DFT (r2SCAN) run on SrCo2Si (P63/mmc, no. 194) finished: NN Co–Si separation = 2.36 Å, NN Sr–Co separation = 2.90 Å
DFT (r2SCAN) run on Cr2NiPt6 (Fmmm, no. 69) finished: NN Cr–Pt separation = 2.64 Å, NN Ni–Pt separation = 2.64 Å
DFT (r2SCAN) run on Hf2Ta2Ir (I4/mmm) finished: minimum Ta–Ta interatomic distance = 2.80 Å, NN Hf–Ir separation = 2.84 Å
DFT (r2SCAN) run on CuAuSe4 (P2/c) finished: minimum Se–Se interatomic distance = 2.40 Å, NN Cu–Se separation = 2.41 Å, NN Au–Se separation = 2.51 Å
r2SCAN+rVV10 run on KMgInAs2 (C2/m, no. 12) finished: NN Mg–As separation = 2.62 Å, NN In–As separation = 2.64 Å, NN K–As separation = 3.28 Å
DFT (r2SCAN) run on Mo4AlGeC2 (P-6m2, no. 187) finished: NN Mo–C separation = 2.11 Å, NN Mo–Ge separation = 2.68 Å, NN Mo–Al separation = 2.80 Å
DFT (r2SCAN) run on CaMg14Si (Amm2, no. 38) finished: NN Mg–Si separation = 2.93 Å, minimum Mg–Mg interatomic distance = 3.00 Å, NN Ca–Si separation = 3.12 Å
DFT (r2SCAN) run on Rb3NaHg2H8 (P-3m1) finished: NN Hg–H separation = 1.73 Å, NN Na–H separation = 2.35 Å, NN Rb–H separation = 2.81 Å
DFT (r2SCAN) run on Y3Ni8Rh (R-3m, no. 166) finished: minimum Ni–Ni interatomic distance = 2.41 Å, NN Ni–Rh separation = 2.61 Å, NN Y–Ni separation = 2.84 Å
DFT (r2SCAN) run on ZrTi2Co (P4/mmm, no. 123) finished: NN Ti–Co separation = 2.61 Å, NN Zr–Ti separation = 3.01 Å
DFT (r2SCAN) run on LiRh(CO3)2 (R-3, no. 148) finished: NN C–O separation = 1.28 Å, NN Rh–O separation = 2.04 Å, NN Li–O separation = 2.13 Å
DFT (r2SCAN) run on V5WMo2 (Pbam, no. 55) finished: NN V–Mo separation = 2.55 Å, minimum V–V interatomic distance = 2.55 Å, NN V–W separation = 2.55 Å
DFT (r2SCAN) run on Cs2YPu3O12 (C2/m, no. 12) finished: NN Pu–O separation = 1.89 Å, NN Y–O separation = 2.22 Å, NN Cs–O separation = 3.36 Å
r2SCAN+rVV10 run on RbLiHgS2 (I-4m2, no. 119) finished: NN Hg–S separation = 2.56 Å, NN Li–S separation = 2.56 Å, NN Rb–S separation = 3.52 Å
r2SCAN+U+rVV10 run on Cs2GaVBr6 (Fm-3m) finished: NN V–Br separation = 2.56 Å, NN Ga–Br separation = 2.91 Å, NN Cs–Br separation = 3.87 Å
DFT (r2SCAN) run on Sc4CoIn (Immm, no. 71) finished: NN Sc–Co separation = 2.38 Å, NN Sc–In separation = 3.12 Å